Computed values

bare (0001) face of ruthenium, reaction C4H11OSi* + H2 → SiMe3(OMe) + H* at a full inhibitor layer of methoxytrimethylsilane (bound by SiMe3(OMe) → SiC4H11O* + ½ H2; 2.5 per nm²), surface cell area 1.57 nm² / RPBE//r²SCAN+rVV10 (remark: r2SCAN+rVV10 missed its lab check on layers' densities and losses; some of the layer's molecules broke further as it was packed) / reaction energy to the adsorbed products, relative to the separated reactants -0.92 eV / overall energy change of reaction from isolated reactants to isolated products -1.83 eV / byproduct desorption energy, E_des -0.91 eV